Computed values

With HSE06, we obtain for S incorporated on the F sublattice (S_F) in monoclinic ZnRhF5 in C2/c (Wyckoff position 4e at (0, 0.12, 0.25)) a (1+/0) thermodynamic transition level above the valence band edge of 0.52 eV, a (1+/0) thermodynamic transition level below the conduction band edge of 2.71 eV, a (0/1−) thermodynamic transition level above the valence band edge of 2.01 eV and a (0/1−) thermodynamic transition level below the conduction band edge of 1.22 eV.
Calculations on Mg incorporated on the La sublattice (Mg_La) in tetragonal LaZnSbO in P4/nmm with r2SCAN with HSE06 band edges yield a (0/1−) thermodynamic transition level above the valence band edge of 0.01 eV and a (0/1−) thermodynamic transition level below the conduction band edge of 0.57 eV.
Calculations on a Si-on-Se antisite defect (Si_Se) in olivine-type Mg2SiSe4 (8d site (0.17, 0.52, 0.25)) with r2SCAN with HSE06 band edges (remark: further charges may be stable) yield a (0/1−) thermodynamic transition level above the valence band edge of 1.89 eV, a (0/1−) thermodynamic transition level below the conduction band edge of 1.18 eV, a (1−/2−) thermodynamic transition level above the valence band edge of 2.58 eV and a (1−/2−) thermodynamic transition level below the conduction band edge of 0.48 eV.
Calculations on a vanadium-on-Sc antisite defect in scheelite-type ScVO4 with HSE06 (remark: further charges may be stable) yield a (2+/1+) thermodynamic transition level above the valence band edge of 0.93 eV, a (2+/1+) thermodynamic transition level below the conduction band edge of 3.04 eV, a (1+/0) thermodynamic transition level above the valence band edge of 1.77 eV, a (1+/0) thermodynamic transition level below the conduction band edge of 2.20 eV, a (0/1−) thermodynamic transition level above the valence band edge of 3.52 eV and a (0/1−) thermodynamic transition level below the conduction band edge of 0.46 eV.
Calculations on Mg in an interstitial position (Mg_i) in monoclinic WO3 in P2_1/c with r2SCAN with HSE06 band edges (remark: further charges may be stable) yield a (2+/1+) thermodynamic transition level above the valence band edge of 3.02 eV, a (2+/1+) thermodynamic transition level below the conduction band edge of 0.06 eV and a (1+/0) thermodynamic transition level below the conduction band edge of 0.02 eV.
Calculations on H in an interstitial position (H_i) in monoclinic Ca2V2O7 in C2/m with r2SCAN with HSE06 band edges yield a (1+/0) thermodynamic transition level above the valence band edge of 3.34 eV and a (1+/0) thermodynamic transition level below the conduction band edge of 1.44 eV.
With HSE06, we obtain for F incorporated on the S sublattice (F_S) in rhombohedral Bi2TeS2 in R3m (Wyckoff position 3a (0, 0, 0.83)) a (1+/0) thermodynamic transition level above the valence band edge of 1.16 eV and a (1+/0) thermodynamic transition level below the conduction band edge of 0.00 eV.
Calculations on a missing Ag atom (V_Ag) in cubic Ba2AgSb in Fm-3m with r2SCAN+rVV10 with HSE06 band edges yield a (1+/0) thermodynamic transition level above the valence band edge of 0.47 eV and a (1+/0) thermodynamic transition level below the conduction band edge of 0.00 eV.
Calculations on H in an interstitial position (H_i) in orthorhombic Ba2Sn in Pnma with HSE06 (remark: further charges may be stable) yield a (1+/1−) thermodynamic transition level above the valence band edge of 0.01 eV and a (1+/1−) thermodynamic transition level below the conduction band edge of 0.35 eV.
With HSE06, we obtain for As on Si's site in BaRh2Si9 in C2/c (site 4e at 0 0.75 0.25) (remark: further charges may be stable) a (1+/0) thermodynamic transition level above the valence band edge of 0.34 eV and a (1+/0) thermodynamic transition level below the conduction band edge of 0.00 eV.
With PBE0, we obtain for a fluorine divacancy (V_F–V_F) in fluorite CaF2 (remark: at or just beyond a band edge in HSE06) a (1−/2−) thermodynamic transition level above the valence band edge of 9.98 eV and a (1−/2−) thermodynamic transition level below the conduction band edge of 0.23 eV.
Calculations on a missing Se atom (V_Se) in monoclinic CdZnSe2 in Cm (Wyckoff position 2a (0.93, 0, 0.32)) with DD-RSH-CAM (remark: further charges may be stable) yield a (2+/0) thermodynamic transition level above the valence band edge of 1.58 eV and a (2+/0) thermodynamic transition level below the conduction band edge of 0.81 eV.
With r2SCAN+rVV10 with HSE06 band edges, we obtain for N incorporated on the S sublattice (N_S) in rhombohedral Sb2Te2S in R-3m a (0/1−) thermodynamic transition level above the valence band edge of 0.00 eV and a (0/1−) thermodynamic transition level below the conduction band edge of 0.46 eV.
Calculations on an Al self-interstitial (Al_i) in trigonal Mg2Al2Se5 in P-3m1 with r2SCAN+rVV10 with HSE06 band edges (remark: further charges may be stable) yield a (3+/1+) thermodynamic transition level above the valence band edge of 1.03 eV and a (3+/1+) thermodynamic transition level below the conduction band edge of 1.10 eV.
Calculations on Mo incorporated on the vanadium sublattice (Mo_V) in orthorhombic LaV2O6(IO3) in Pbcm (4d site at (0.18, 0.77, 0.25)) with DD-RSH-CAM yield a (1+/0) thermodynamic transition level above the valence band edge of 3.13 eV and a (1+/0) thermodynamic transition level below the conduction band edge of 2.18 eV.
Calculations on a Ti self-interstitial (Ti_i) in orthorhombic Ti3Sn7O20 in Cmmm with r2SCAN with HSE06 band edges (remark: further charges may be stable) yield a (4+/3+) thermodynamic transition level above the valence band edge of 2.31 eV, a (4+/3+) thermodynamic transition level below the conduction band edge of 1.40 eV, a (3+/2+) thermodynamic transition level above the valence band edge of 2.76 eV and a (3+/2+) thermodynamic transition level below the conduction band edge of 0.94 eV.
With r2SCAN with HSE06 band edges, we obtain for S incorporated on the O sublattice (S_O) in orthorhombic-I HfO2 (8c (0.13, 0.71, 0.37)) (remark: further charges may be stable) a (4+/2+) thermodynamic transition level above the valence band edge of 1.27 eV, a (4+/2+) thermodynamic transition level below the conduction band edge of 4.70 eV, a (2+/0) thermodynamic transition level above the valence band edge of 1.87 eV and a (2+/0) thermodynamic transition level below the conduction band edge of 4.10 eV.
Calculations on a missing Tl atom (V_Tl) in rhombohedral TlBiTe2 in R-3m with r2SCAN+rVV10 with HSE06 band edges yield a (0/1−) thermodynamic transition level above the valence band edge of 0.00 eV and a (0/1−) thermodynamic transition level below the conduction band edge of 0.67 eV.
Calculations on P incorporated on the Si sublattice (P_Si) in clinopyroxene ZnSiO3 with DD-RSH-CAM yield a (1+/1−) thermodynamic transition level above the valence band edge of 7.40 eV and a (1+/1−) thermodynamic transition level below the conduction band edge of 0.43 eV.
Calculations on Si incorporated on the vanadium sublattice (Si_V) in brannerite-type ZnV2O6 with HSE06 (remark: further charges may be stable) yield a (2+/1+) thermodynamic transition level above the valence band edge of 1.30 eV, a (2+/1+) thermodynamic transition level below the conduction band edge of 2.68 eV, a (1+/0) thermodynamic transition level above the valence band edge of 1.37 eV, a (1+/0) thermodynamic transition level below the conduction band edge of 2.62 eV, a (0/1−) thermodynamic transition level above the valence band edge of 1.41 eV and a (0/1−) thermodynamic transition level below the conduction band edge of 2.57 eV.
Calculations on a missing Se atom (V_Se) in defect chalcopyrite ZnAl2Se4 with HSE06 yield a (2+/0) thermodynamic transition level above the valence band edge of 1.31 eV and a (2+/0) thermodynamic transition level below the conduction band edge of 1.99 eV.
With HSE06, we obtain for a missing O atom (V_O) in tetragonal InO in I4/mmm (remark: further charges may be stable) a (2+/0) thermodynamic transition level above the valence band edge of 1.42 eV and a (2+/0) thermodynamic transition level below the conduction band edge of 0.22 eV.
Calculations on Se on P's site in BaGe2P2 in P42mc with DD-RSH-CAM yield a (1+/0) thermodynamic transition level above the valence band edge of 1.21 eV and a (1+/0) thermodynamic transition level below the conduction band edge of 0.01 eV.
Calculations on Si on Ga's site in Y3Ga5O12 in Ia-3d (site 24d at 0.38 0 0.25) with r2SCAN with HSE06 band edges yield a (1+/0) thermodynamic transition level above the valence band edge of 5.32 eV and a (1+/0) thermodynamic transition level below the conduction band edge of 0.03 eV.
Calculations on a complex of N in an interstitial position and N incorporated on the C sublattice (N_i–N_C) in 4H-SiC with HSE06 yield a (2+/1+) thermodynamic transition level above the valence band edge of 0.45 eV, a (2+/1+) thermodynamic transition level below the conduction band edge of 2.69 eV, a (1+/0) thermodynamic transition level above the valence band edge of 0.75 eV and a (1+/0) thermodynamic transition level below the conduction band edge of 2.39 eV.
Calculations on Ga incorporated on the Si sublattice (Ga_Si) in monoclinic NaSi in C2/c (8f (0.06, 0.2, 0.69)) with r2SCAN with HSE06 band edges yield a (1+/0) thermodynamic transition level above the valence band edge of 0.29 eV, a (1+/0) thermodynamic transition level below the conduction band edge of 1.39 eV, a (0/1−) thermodynamic transition level above the valence band edge of 0.69 eV and a (0/1−) thermodynamic transition level below the conduction band edge of 0.99 eV.
Calculations on F incorporated on the O sublattice (F_O) in triclinic In(SeO3)(OH) in P-1 (atomic position 2i: 0.35, 0.88, 0.31) with r2SCAN with HSE06 band edges (remark: further charges may be stable) yield a (1+/0) thermodynamic transition level above the valence band edge of 3.32 eV, a (1+/0) thermodynamic transition level below the conduction band edge of 1.85 eV, a (0/1−) thermodynamic transition level above the valence band edge of 3.46 eV and a (0/1−) thermodynamic transition level below the conduction band edge of 1.71 eV.
Calculations on vanadium incorporated on the Ga sublattice in monoclinic BiIn2GaS6 in P2_1/m with r2SCAN+rVV10 with HSE06 band edges yield a (2+/1+) thermodynamic transition level above the valence band edge of 0.92 eV, a (2+/1+) thermodynamic transition level below the conduction band edge of 1.80 eV, a (1+/0) thermodynamic transition level above the valence band edge of 1.09 eV, a (1+/0) thermodynamic transition level below the conduction band edge of 1.63 eV, a (0/1−) thermodynamic transition level above the valence band edge of 2.37 eV and a (0/1−) thermodynamic transition level below the conduction band edge of 0.35 eV.
With r2SCAN with HSE06 band edges, we obtain for Tb on Hf's site in HfGeO4 in I41/a (remark: 4f levels left out) a (0/1−) thermodynamic transition level above the valence band edge of 0.98 eV and a (0/1−) thermodynamic transition level below the conduction band edge of 5.23 eV.
Calculations on N incorporated on the Ge sublattice (N_Ge) in monoclinic Ge5Si11 in Cm (Wyckoff position 2a (0.53, 0, 0.61)) with r2SCAN with HSE06 band edges yield a (1+/0) thermodynamic transition level above the valence band edge of 0.09 eV, a (1+/0) thermodynamic transition level below the conduction band edge of 0.96 eV, a (0/1−) thermodynamic transition level above the valence band edge of 0.72 eV and a (0/1−) thermodynamic transition level below the conduction band edge of 0.33 eV.
With r2SCAN with HSE06 band edges, we obtain for interstitial W in wurtzite GaN in P63mc (remark: further charges may be stable) a (5+/4+) thermodynamic transition level above the valence band edge of 0.29 eV, a (5+/4+) thermodynamic transition level below the conduction band edge of 2.91 eV, a (4+/3+) thermodynamic transition level above the valence band edge of 1.29 eV, a (4+/3+) thermodynamic transition level below the conduction band edge of 1.91 eV, a (3+/2+) thermodynamic transition level above the valence band edge of 1.49 eV and a (3+/2+) thermodynamic transition level below the conduction band edge of 1.71 eV.
Calculations on an Al-on-Cu antisite defect (Al_Cu) in delafossite CuAlO2 in R-3m with r2SCAN with HSE06 band edges yield a (2+/1+) thermodynamic transition level above the valence band edge of 1.06 eV, a (2+/1+) thermodynamic transition level below the conduction band edge of 2.42 eV, a (1+/0) thermodynamic transition level above the valence band edge of 1.82 eV, a (1+/0) thermodynamic transition level below the conduction band edge of 1.66 eV, a (0/1−) thermodynamic transition level above the valence band edge of 3.06 eV and a (0/1−) thermodynamic transition level below the conduction band edge of 0.42 eV.